Calculated properties

Formula & Space group & Case & Functional & Remark & Result \\
\hline
intermetallic Sc3PdCu8 & P3m1 & neutral antisite Pd on the Cu sublattice (site 1 of 4), 36-atom supercell & r2SCAN & - & average outward movement of the atoms coordinating the defect site 0.067 Å; largest displacement magnitude among host-lattice atoms 0.102 Å \\
intermetallic BaSrPd2Ga2 & P-3m1 & neutral Ba interstitial, 24-atom supercell & HSE06 & - & DOS near EF (about ±0.4 eV) 0.519 states/eV per atom \\
magnesium vanadium oxide (MgV2O4) & I4_1/amd & substitutional Co impurity at the vanadium site, 1 out of 8 & r2SCAN & - & DOS near EF (about ±0.4 eV) 0.437 states/eV per atom; spin polarization ratio near the Fermi energy -12.91 %; M_tot per cell 1.044 Bohr magnetons; largest local magnetic moment (spin contribution) 2.598 Bohr magnetons \\
tetragonal AIS & - & substitutional Re impurity at the In site, 1 out of 8 & r2SCAN & doubtful: it includes the strain energy of another functional's geometry & ΔE_sub 2.97 eV \\
intermetallic V2Ru3Ir3 & Pm & neutral antisite vanadium on the Ru sublattice (site 1 of 3), 32-atom supercell & HSE06 & - & DOS near EF (about ±0.4 eV) 0.614 states/eV per atom \\
bismuth selenobromide & P6_3mc & free-standing 2D crystal, 2 ML & MS2 & doubtful & ionization energy 6.62 eV \\
AuPSe4 & P-1 & Te substituting for Se (site 3 of 4), 1 in 24 & r2SCAN+D3(BJ) & - & unit-cell parameter a 6.038 Å; length of lattice vector b 7.354 Å; c-axis lattice parameter 8.083 Å; average nearest-neighbor distance at the 2-coordinate dopant site 2.546 Å; ΔV_atom/V_atom 1.199 % \\
SrPbTa2O7 & C2 & - & HSE06 & - & ρ 6.426 g/cm3; average nearest-neighbor distance 1.969 Å; unit-cell parameter a 6.700 Å; length of lattice vector b 10.37 Å; c-axis lattice parameter 5.848 Å; lattice parameter β (conventional cell) 102.1 degrees \\
vanadium selenide (V2Se3) & Cm & (010) slab, d_slab = 15.5 Å & r2SCAN & - & DOS near EF (about ±0.2 eV) 0.266 states/eV per atom; spin polarization ratio near the Fermi energy 99.90 %; largest local magnetic moment (spin contribution) 2.190 Bohr magnetons \\
barium strontium silicide (BaSrSi) & F-43m & (110) slab, d_slab = 8.2 Å & LDA & doubtful & WF 2.19 eV \\
IrIn & C2/m & (010) surface, 4.4 Å film & PET-MAD-S 1.6 (machine-learned potential) & - & surface energy per unit area 1.24 J/m2 \\
potassium zinc antimonide (KZnSb) & P-6m2 & (11-20) slab, d_slab = 4.5 Å & PBEsol & - & ionization energy 3.32 eV \\
intermetallic BaGa3Al & - & film with its surfaces parallel to the (100) planes, approximately 11 Å thick, with In on the outermost Al sites & HSE06 & doubtful & DOS near EF (about ±0.2 eV) 0.429 states/eV per atom \\
yttrium ruthenium iridium silicide (YRuIrSi2) & I-4m2 & substitutional Pd impurity at the Ru site, 11.1% Pd-doped & r2SCAN & - & DOS near EF (about ±0.4 eV) 0.334 states/eV per atom \\
intermetallic Nb2W4Mo3 & P-3m1 & - & PET-OMAD-S (machine-learned potential) & - & bulk modulus 251 GPa \\
Ti3Nb2Al2 & R-3m & (0001) surface, 6.7 Å film & GAM & - & surface energy per unit area 2.88 J/m2 \\
intermetallic Mn4Fe3Ni5 & Cm & substitutional Al impurity at the Ni site (site 5 of 5), 1 out of 15 & PET-OMat-S (machine-learned potential) & not the ground state & ΔE_sub -0.86 eV \\
sodium lithium rhodium hydride (Na2LiRhH6) & Fm-3m & - & HSE06 & - & computed Eg^dir 4.700 eV \\
Zn4Cu3Ag & R-3m & - & SevenNet-0 (machine-learned potential) & - & isotropic shear modulus μ (Hill approximation) 16.30 GPa; VRH-averaged elastic modulus E 46.38 GPa; Γ-point frequency of the computational cell's topmost phonon branch 206.1 1/cm; mixing enthalpy with respect to Fd-3m ZnAg and Fd-3m ZnCu 13.66 meV atom⁻¹; VRH Poisson's ratio 0.423; speed of sound (longitudinal, polycrystalline) 3.836 km/s \\
InAl2B2As5 & R3m & - & optB86b-vdW & - & computed E_LUMO − E_HOMO 0.000 eV \\
intermetallic Y2Cu2Ga & Immm & - & PBEsol & - & ΘD (elastic) 280.1 K \\
intermetallic VPt3 & Pm-3m & substitutional Zr impurity at the Pt site, 1 out of 24 & SOGGA & - & DOS near EF (about ±0.4 eV) 1.040 states/eV per atom; spin polarization ratio near the Fermi energy 58.50 %; M_tot per cell 12.66 Bohr magnetons; largest local magnetic moment (spin contribution) 1.519 Bohr magnetons \\
yttrium platinum aluminum silicide (Y2Pt3AlSi4) & P-4m2 & neutral N interstitial, 30-atom supercell & r2SCAN & - & DOS near EF (about ±0.4 eV) 0.292 states/eV per atom \\
VB2F8 & C2/m & substitutional O impurity at the F site (site 3 of 3), 12.5% O-doped & LDA & - & computed largest energy gap near the Fermi level 2.907 eV; computed E_LUMO − E_HOMO 0.357 eV \\